Crystal, Space group, Functional, Electron effective mass m* [mₑ]
trigonal Be3HgS4, P3m1, DFT (LDA), 0.29